First-principles data

| compound | space group | expt. | functional | result |
|---|---|---|---|---|
| orthorhombic Hf$_4$CuIn$_2$ | Cmmm | - | DFT-r2SCAN | calculated density 11.90 g/cm^3; E$_{hull}$ (compound itself excluded from the hull) 75 meV per atom; cohesive energy (E$_{coh}$) 5.04 eV/atom; D(E$_F$) 0.80 per eV per atom |
| hexagonal Sc$_2$VMo$_2$C$_5$ | P6$_3$/mmc | - | DFT-r2SCAN | magnetic moment 0.00 μB/atom |
| rhombohedral lanthanum aluminate | R$\bar{3}$c | band gap 5.6 eV (perovskite) | DFT-HSE06 | calculated bandgap 5.32 eV |
| trigonal BaFe$_4$O$_7$ | P$\bar{3}$1c | BaFe4O7 (phase not stated): Néel temperature 945 K (Mossbauer spectroscopy) | r2SCAN linear response, Monte Carlo | Néel point calculated by the linear-response method 976 K |
| hexagonal NaPt$_2$Al | P6$_3$/mmc | - | DFT-r2SCAN | volume 17.3 Å³ per atom |
| monoclinic Cd$_3$PI$_3$ | Pm | - | r2SCAN+rVV10 | magnetic moment 0.00 μB/atom |
| tetragonal strontium zinc tungstate | I4/m | - | r2SCANh | calculated bandgap 4.33 eV |
| orthorhombic Hg$_3$Au$_2$S$_4$ | Pban | - | r2SCAN+rVV10 | shear modulus 8 GPa; Young's modulus E 21 GPa |
| hexagonal KNbCl$_3$ | P6$_3$/mmc | - | DFT-r2SCAN | ΔH$_f$ -1.66 eV/atom |
| tetragonal Pd$_2$InBi$_2$ | I4/mmm | - | DFT-r2SCAN | calculated density 11.14 g/cm^3; E$_{hull}$ (compound itself excluded from the hull) 18 meV per atom; cohesive energy (E$_{coh}$) 3.37 eV/atom; D(E$_F$) 0.27 per eV per atom |
| orthorhombic PtCd$_3$Zn | Cmcm | - | DFT-r2SCAN | calculated density 8.74 g/cm^3; E$_{hull}$ (compound itself excluded from the hull) 32 meV per atom; cohesive energy (E$_{coh}$) 2.33 eV/atom; D(E$_F$) 0.21 per eV per atom |
| monoclinic Li$_2$Mn$_2$O$_5$ | C2/m | - | r2SCAN+U | calculated bandgap 2.06 eV |